[r2SCAN+rVV10] slab model of the tetragonal Hf0.5Zr0.5O2 (101) surface (P42/nmc, free-standing, 6 cation layers), indexed on a 3.6 × 3.6 × 5.2 Å cell, Hf and Zr in alternate planes, with 2 H2O taken up on each face, doped with 1 Si for Hf per 45 Å² cell, dopants in the outermost cation layer at the face with the higher vacuum level before doping (remark: not checked against measurements; sensitive to the arrangement of H): vacuum-level offset relative to its undoped value (high-E_vac face minus low-E_vac face, labelled prior to doping) = -0.21 eV
[LDA on r2SCAN+rVV10 geometries] unsupported 6-cation-layer (111) slab cleaved from ferroelectric o-Hf0.5Zr0.5O2 (Pca21), polar axis c, Hf and Zr in alternate planes, 1×2 cell, with 2 × (OH⁻ added on the positive face and H⁺ added on the negative face), doped with 2 Y for Hf and 1 O vacancy per 91 Å² cell, dopants in the middle layers (remark: not checked against measurements; sensitive to the arrangement of H; its sign can depend on which middle layer the dopants took): change in the vacuum level difference across the slab relative to the undoped slab (positively polarised face minus negatively polarised face) = 0.07 eV
[r2SCAN+rVV10] a free-standing (-111) film of 6 cation layers cut from monoclinic (P21/c) Hf0.5Zr0.5O2, Hf and Zr in alternate planes, with 2 H2O taken up on each face, doped with 1 Ge for Hf per 44 Å² cell, dopants in the middle layers (remark: not checked against measurements; sensitive to the arrangement of H; its sign can depend on which middle layer the dopants took): vacuum-level offset relative to its undoped value (high-E_vac face minus low-E_vac face, labelled prior to doping) = 0.02 eV
[r2SCAN+rVV10] unsupported 6-cation-layer (100) slab cleaved from ferroelectric o-Hf0.5Zr0.5O2 (Pca21), polar axis c, Hf and Zr in alternate planes, 1×2 cell, bare, doped with 2 Sm for Hf and 1 O vacancy per 51 Å² cell, dopants in the middle layers (remark: not checked against measurements; the doped film is only metastable; includes a rearrangement of a face; its sign can depend on which middle layer the dopants took): vacuum-level offset relative to its undoped value (high-E_vac face minus low-E_vac face, labelled prior to doping) = -0.46 eV
[LDA on r2SCAN+rVV10 geometries] free-standing wurtzite (P6_3mc) ZnO(0001) slab with 7 cation layers, 2×2 cell, with 2 × (OH⁻ added on the positive face and H⁺ added on the negative face), doped with 2 N for O and 1 O vacancy per 36 Å² cell, dopants in the outermost cation layer at the polarization's negative face (remark: not checked against measurements; sensitive to the arrangement of H): change in the vacuum level difference across the slab relative to the undoped slab (positively polarised face minus negatively polarised face) = -0.36 eV
[r2SCAN+rVV10] unsupported 6-cation-layer (010) slab cleaved from ferroelectric o-HfO2 (Pca21), polar axis c, 2×1 cell, bare, doped with 2 Al for Hf and 1 O vacancy per 53 Å² cell, dopants in the middle layers (remark: not checked against measurements; the doped film is only metastable; its sign can depend on which middle layer the dopants took): vacuum-level offset relative to its undoped value (high-E_vac face minus low-E_vac face, labelled prior to doping) = 0.25 eV
[r2SCAN on r2SCAN+rVV10 geometries] a free-standing (111) film of 6 cation layers cut from polar orthorhombic (Pca21) HfO2, polar axis c, with 1 × (OH⁻ added on the positive face and H⁺ added on the negative face), doped with 2 La for Hf and 1 O vacancy per 45 Å² cell, dopants in the middle layers (remark: not checked against measurements; sensitive to the arrangement of H; its sign can depend on which middle layer the dopants took): change in the vacuum level difference across the slab relative to the undoped slab (positively polarised face minus negatively polarised face) = -0.03 eV
[LDA on r2SCAN+rVV10 geometries] slab model of the tetragonal ZrO2 (101) surface (P42/nmc, free-standing, 6 cation layers), indexed on a 3.6 × 3.6 × 5.2 Å cell, with 2 H2O taken up on each face, doped with 2 N for O and 1 O vacancy per 45 Å² cell, dopants in the second cation layer (remark: not checked against measurements; includes a lasting rearrangement of the host; sensitive to the arrangement of H): dopant-induced shift in the vacuum-level step ΔE_vac (dopant side minus far side) = -0.47 eV
[LDA on r2SCAN+rVV10 geometries] unsupported 6-cation-layer (111) slab cleaved from ferroelectric o-ZrO2 (Pca21), polar axis c, 1×2 cell, with 2 × (OH⁻ added on the positive face and H⁺ added on the negative face), doped with 1 Si for Zr per 92 Å² cell, dopants in the outermost cation layer at the polarization's negative face (remark: not checked against measurements; sensitive to the arrangement of H): change in the vacuum level difference across the slab relative to the undoped slab (positively polarised face minus negatively polarised face) = -0.26 eV
[PBEsol on r2SCAN+rVV10 geometries] slab model of the tetragonal ZrO2 (101) surface (P42/nmc, free-standing, 6 cation layers), indexed on a 3.6 × 3.6 × 5.2 Å cell, with 2 H2O taken up on each face, doped with 1 Ti for Zr per 45 Å² cell, dopants in the outermost cation layer (remark: not checked against measurements; sensitive to the arrangement of H): dopant-induced shift in the vacuum-level step ΔE_vac (dopant side minus far side) = 0.23 eV
[PBEsol on r2SCAN+rVV10 geometries] slab model of the monoclinic Hf0.5Zr0.5O2 (-111) surface (P21/c, free-standing, 6 cation layers), Hf and Zr in alternate planes, with 2 H2O taken up on each face, doped with 2 La for Hf and 1 O vacancy per 44 Å² cell, dopants in the middle layers (remark: not checked against measurements; sensitive to the arrangement of H; its sign can depend on which middle layer the dopants took): vacuum-level offset relative to its undoped value (high-E_vac face minus low-E_vac face, labelled prior to doping) = -0.29 eV
[r2SCAN on r2SCAN+rVV10 geometries] a free-standing (111) film of 6 cation layers cut from polar orthorhombic (Pca21) HfO2, polar axis c, with 1 × (OH⁻ added on the positive face and H⁺ added on the negative face), doped with 1 Si for Hf per 45 Å² cell, dopants in the middle layers (remark: not checked against measurements; sensitive to the arrangement of H; its sign can depend on which middle layer the dopants took): change in the vacuum level difference across the slab relative to the undoped slab (positively polarised face minus negatively polarised face) = 0.34 eV